Simulation summary

glassy GeSe2, one H2O molecule, single-cell bottleneck, center-to-nearest-atom distance 2.47 Å in the pristine glass, closest approach 2.38 Å between H and Se; r2SCAN on r2SCAN+rVV10 geometries (remark: not checked against measurements; a learned potential made the glass; bonds of the glass change; a lower path may be missing; the top is approximate, as no saddle converged); overall permeation barrier along the optimal minimum-energy path (MEP) through the glass, referenced to the isolated gas species 0.29 eV; diffusion barrier (highest point on the lowest-barrier path through the glass, relative to the lowest-energy site) 0.62 eV
amorphous Si4O5N2, one Cl2 molecule, at one cell's bottleneck, in a ring of 7 Si, 3 N and 4 O atoms, centred 2.13 Å from the nearest atom of the undisturbed glass, closest contact Cl to O 2.57 Å; PBE0-D3(BJ) on r2SCAN+rVV10 geometries (remark: not checked against measurements; a learned potential made the glass; for the intact gas, which may also react with the glass); overall permeation barrier along the optimal minimum-energy path (MEP) through the glass, referenced to the isolated gas species 4.18 eV; diffusion barrier (highest point on the lowest-barrier path through the glass, relative to the lowest-energy site) 4.13 eV
glassy Hf2Si2O5N2, one H2 molecule, single-cell bottleneck, center-to-nearest-atom distance 1.77 Å in the pristine glass, closest approach 1.83 Å between H and O; r2SCAN on r2SCAN+rVV10 geometries (remark: not checked against measurements; a learned potential made the glass; bonds of the glass change; what the saddle joins is unconfirmed; the barrier is only a lower bound for its path); overall permeation barrier along the optimal minimum-energy path (MEP) through the glass, referenced to the isolated gas species 1.82 eV; diffusion barrier (highest point on the lowest-barrier path through the glass, relative to the lowest-energy site) 1.67 eV
glassy Sc2O3, one Ne atom, at one cell's bottleneck, in a ring of 5 Sc and 5 O atoms, centred 1.52 Å from the nearest atom of the undisturbed glass, closest contact Ne to Sc 2.18 Å; r2SCAN on r2SCAN+rVV10 geometries (remark: not checked against measurements; a learned potential made the glass; bonds of the glass change; one of the path's saddles is unconfirmed, so the barrier may be too low; a lower path may be missing); overall permeation barrier along the optimal minimum-energy path (MEP) through the glass, referenced to the isolated gas species 2.81 eV; diffusion barrier (highest point on the lowest-barrier path through the glass, relative to the lowest-energy site) 2.38 eV
amorphous GeO2, one HF molecule, at one cell's bottleneck, centred 3.02 Å from the nearest atom of the undisturbed glass, closest contact H to O 2.35 Å; PBE0-D3(BJ) on r2SCAN+rVV10 geometries (remark: not checked against measurements; a learned potential made the glass; a lower path may be missing); overall permeation barrier along the optimal minimum-energy path (MEP) through the glass, referenced to the isolated gas species -0.22 eV; diffusion barrier (highest point on the lowest-barrier path through the glass, relative to the lowest-energy site) 0.33 eV
glassy HfAl2O5, one Kr atom, at one cell's bottleneck, in a ring of 4 Al, 1 Hf and 5 O atoms, centred 1 Å from the nearest atom of the undisturbed glass, closest contact Kr to O 2.55 Å; r2SCAN+rVV10 (remark: not checked against measurements; a learned potential made the glass; bonds of the glass change; one of the path's saddles is unconfirmed, so the barrier may be too low; a lower path may be missing); overall permeation barrier along the optimal minimum-energy path (MEP) through the glass, referenced to the isolated gas species 6.60 eV; zero-point energy (ZPE) correction to the energy barrier for permeation 0.03 eV
glassy Y2Si2O7, one Ne atom, at one cell's bottleneck, in a ring of 3 Y, 1 Si and 4 O atoms, centred 1.74 Å from the nearest atom of the undisturbed glass, closest contact Ne to O 2.27 Å; rev-vdW-DF2 on r2SCAN+rVV10 geometries (remark: not checked against measurements; a learned potential made the glass; bonds of the glass change); overall permeation barrier along the optimal minimum-energy path (MEP) through the glass, referenced to the isolated gas species 1.76 eV; diffusion barrier (highest point on the lowest-barrier path through the glass, relative to the lowest-energy site) 1.60 eV
amorphous Al2SiO5, one Kr atom, at one cell's bottleneck, in a ring of 4 Al, 2 Si and 6 O atoms, centred 1.37 Å from the nearest atom of the undisturbed glass, closest contact Kr to Al 2.60 Å; PBE0-D3(BJ) on r2SCAN+rVV10 geometries (remark: not checked against measurements; a learned potential made the glass; bonds of the glass change); overall permeation barrier along the optimal minimum-energy path (MEP) through the glass, referenced to the isolated gas species 4.61 eV; diffusion barrier (highest point on the lowest-barrier path through the glass, relative to the lowest-energy site) 4.24 eV